Q: What does r2SCAN+rVV10 give for (Zn, W)-codoped w-AlN with Zn on 6.25% and W on 2.08% of cation sites (0 GPa, Al44Zn3WN48 quasirandom supercell, single configuration, one polar domain) (remark: not checked against measurements)?
A: The stress-form piezoelectric constant (e33) is 1.54 C m⁻², the stress-form piezoelectric constant (e31) is -0.60 C m⁻², the stress-form piezoelectric constant (e15) is -0.30 C m⁻² and the effective piezoelectric stress coefficient e31,f of a clamped film is -1.07 C m⁻².

Task: estimate the PBEsol result for wurtzite Al0.75Sc0.25N with 6.25% Zn on the cation sublattice compensated by V_N on 2.08% of N sites (0 GPa, Al33Sc12Zn3N47 quasirandom supercell, single configuration, one polar domain) (remark: not checked against measurements).
Answer: stress-form piezoelectric constant (e33) 2.13 C m⁻², stress-form piezoelectric constant (e31) -0.64 C m⁻², stress-form piezoelectric constant (e15) -0.30 C m⁻² and effective piezoelectric stress coefficient e31,f of a clamped film -1.81 C m⁻²

Q: What does LDA give for wurtzite Al0.75Sc0.25N with 18.8% Zn on the cation sublattice compensated by V_N on 6.25% of N sites (0 GPa, Al27Sc12Zn9N45 quasirandom supercell, single configuration, one polar domain) (remark: not checked against measurements)?
A: The stress-form piezoelectric constant (e33) is 2.40 C m⁻², the stress-form piezoelectric constant (e31) is -0.54 C m⁻², the stress-form piezoelectric constant (e15) is -0.23 C m⁻² and the effective piezoelectric stress coefficient e31,f of a clamped film is -2.15 C m⁻².

Task: estimate the LDA result for wurtzite GaN doped with 16.7% Sc on the cation sites ((0001) thin film under +2% biaxial strain, one quasirandom Ga40Sc8N48 supercell, monodomain state) (remark: not checked against measurements).
Answer: stress-form piezoelectric constant (e33) 1.74 C m⁻², stress-form piezoelectric constant (e31) -0.38 C m⁻², stress-form piezoelectric constant (e15) -0.20 C m⁻² and effective piezoelectric stress coefficient e31,f of a clamped film -1.10 C m⁻²

Q: What does r2SCAN+rVV10 give for w-AlN with 6.25% O on the anion sublattice and 2.08% compensating vacancies on the cation sublattice (fully relaxed Al47N45O3 supercell, single-domain) (remark: not checked against measurements)?
A: The stress-form piezoelectric constant (e33) is 1.48 C m⁻², the stress-form piezoelectric constant (e31) is -0.64 C m⁻², the stress-form piezoelectric constant (e15) is -0.32 C m⁻² and the effective piezoelectric stress coefficient e31,f of a clamped film is -1.07 C m⁻².

Task: estimate the HSE06 result for wurtzite ZnO doped with Ga (4.17% of cation sites), charge-compensated by cation vacancies (2.08% of cation sites) (0 GPa, Zn45Ga2O48 quasirandom supercell, single configuration, one polar domain) (remark: not checked against measurements).
Answer: stress-form piezoelectric constant (e33) 1.15 C m⁻², stress-form piezoelectric constant (e31) -0.65 C m⁻², stress-form piezoelectric constant (e15) -0.42 C m⁻² and effective piezoelectric stress coefficient e31,f of a clamped film -1.20 C m⁻²

Q: What does r2SCAN give for wurtzite AlN doped with 16.7% B on the cation sites ((0001) thin film under -1% biaxial strain, one quasirandom Al40B8N48 supercell, monodomain state) (remark: not checked against measurements; functionals disagree widely)?
A: The stress-form piezoelectric constant (e33) is 0.59 C m⁻².

Q: What does PBEsol give for polar orthorhombic (Pca21) HfO2 with La on 6.25% of the cation sites and Nb on 6.25% of the cation sites ((001) film at +2% biaxial strain, one quasi-random Hf28La2Nb2O64 cell, single domain, axis 1 the long one and 3 along the polarization as counted from fluorite) (remark: not checked against measurements)?
A: The stress-form piezoelectric constant (e33) is -2.28 C m⁻², the stress-form piezoelectric constant (e31) is -3.61 C m⁻², the stress-form piezoelectric constant (e32) is -2.06 C m⁻², the stress-form piezoelectric constant (e15) is -0.67 C m⁻² and the stress-form piezoelectric constant (e24) is 0.43 C m⁻².